The titanium-silicon pair (Ti_Al–Si_Al) in aluminum nitride (charge 0, spin 1, about C1 symmetry, nucleus: N with 3 Al at 1.84 to 1.85 Å and 1 Ti at 2.18 Å, 2.18 Å from the atom with the most spin) was studied in r2SCAN on HSE06 geometries (remark: in a test radical the isotropic part was over 25% off the all-electron value), where its isotropic ¹⁴N hfcc equals -1.40 MHz and its ¹⁴N anisotropic hyperfine constant b (A∥ = a + 2b) equals 0.24 MHz. Within r2SCAN on HSE06 geometries, the boron-aluminum pair (B_N–Al_B) in h-boron nitride (at the measured lattice, charge +1, spin 1/2, about Cs symmetry, nucleus: N with 3 B at 1.40 to 1.46 Å, 2.71 Å from the atom with the most spin, mean of 2 alike) (remark: in a test radical the isotropic part was over 25% off the all-electron value) is found to have an isotropic ¹⁴N hfcc of 2.53 MHz and a ¹⁴N anisotropic hyperfine constant b (A∥ = a + 2b) of 2.29 MHz. Within DD-PBE0 on HSE06 geometries, the fluorine-boron pair (F_N–B_Ga) in gallium nitride (charge +1, spin 1/2, about C1 symmetry, nucleus: N with 4 Ga at 1.94 to 1.96 Å, 1.96 Å from the atom with the most spin) (remark: this charge is never the stable one) is found to have an isotropic ¹⁴N hfcc of 23.6 MHz, a ¹⁴N anisotropic hyperfine constant b (A∥ = a + 2b) of 2.19 MHz, a ¹⁴N nuclear quadrupole coupling constant of 0.28 MHz and a N↑ − N↓ in the atom's Voronoi cell of 0.050 electrons. Mg on Si's site next to Si on N's site in beta-Si3N4 [P63/m] (charge 0, spin 1/2, on the N site with 3 Si at a mean 1.73 Å, about Cs symmetry, nucleus: N with 3 Si at 1.72 to 1.74 Å, 3.68 Å from the atom with the most spin, mean of 2 alike) was studied in HSE06, where its isotropic ¹⁴N hfcc equals 9.17 MHz, its ¹⁴N anisotropic hyperfine constant b (A∥ = a + 2b) equals 1.09 MHz, its ¹⁴N nuclear quadrupole coupling constant equals -2.20 MHz, its quadrupole asymmetry parameter equals 0.14, its N↑ − N↓ in the atom's Voronoi cell equals 0.020 electrons and its Ns↑ − Ns↓ in the atom's PAW sphere equals 0.003 electrons.